At the r²SCAN level, CaBiO2Br (space group P21/m, no. 11) shows a formation energy per atom of -2.12 eV per atom.

At the r²SCAN level, AgZnGa6 (space group C2/m, no. 12) shows a formation energy per atom of 0.09 eV per atom.

At the r²SCAN level, FrPd2O3 (space group R-3m, no. 166) shows a formation energy per atom of -0.84 eV per atom.

According to r²SCAN, LaTiO2N (space group P21, no. 4) has a formation energy per atom of -2.99 eV per atom.

At the r²SCAN level, KTl2AlF6 (space group Fm-3m, no. 225) shows a formation energy per atom of -2.98 eV per atom.

According to r²SCAN, LaPd8Au4 (space group I4/mmm, no. 139) has a formation energy per atom of -0.29 eV per atom.

At the r²SCAN level, Y3IrO (space group Cmcm, no. 63) shows a formation energy per atom of -1.68 eV per atom.

According to r2SCAN+rVV10, K4SrP2S8 (space group Ibam, no. 72) has a formation energy per atom of -1.28 eV per atom.